Formula & Symmetry & System & Method & Remark & Surface energy σ [J m-2] & expt. \\
\hline
wurtzite InSb & P63mc & (10-10) surface, 15.7 Å film & DFT-LDA & - & 0.45 & - \\
Be3 Hg1 S2 Se2 & R3m & (11-20) surface, d_slab = 9.1 Å & DFT (PBE) & doubtful: it includes the strain energy of another functional's geometry & 0.12 & - \\
zincblende InBi & - & (110) surface, d_slab = 12.1 Å & SevenNet-0 (machine-learned potential) & - & 0.30 & - \\
C1 Ca1 F1 K1 O3 & P-6m2 & (11-20) surface, d_slab = 7.7 Å & SevenNet-l3i5 (machine-learned potential) & - & 0.44 & - \\
hcp Y & - & (10-10) surface, d_slab = 9.3 Å & DFT-LDA & - & 1.18 & - \\
Hf1 Mo1 N2 & P-6m2 & (11-20) surface, d_slab = 7.3 Å & PET-OMat-S (machine-learned potential) & - & 1.84 & - \\
B1 BaO & - & (110) surface, d_slab = 9.8 Å & MACE-MPA-0 (machine-learned potential) & - & 0.76 & - \\
Mg1 Se2 Zn1 & R3m & (11-20) surface, d_slab = 8.2 Å & SevenNet-l3i5+D3(BJ) (machine-learned potential) & - & 0.61 & - \\
SrHfO3 & Pnma & (001) surface, 11.5 Å film & DFT (PBEsol) & - & 1.32 & - \\
α-Fe & - & (111) surface, d_slab = 5.6 Å & MACE-MPA-0 (machine-learned potential) & - & 2.65 & Fe (Im-3m): mean surface energy 2.1 J/m² (generally measured just below the melting point) \\
Nb1 Ta1 Tc2 & Fm-3m & (110) surface, d_slab = 4.5 Å & LDA (VWN) & doubtful: it includes the strain energy of another functional's geometry & 2.99 & - \\
MnAl & P4/mmm & (110) surface, 7.7 Å film & PET-OMat-S (machine-learned potential) & - & 1.82 & - \\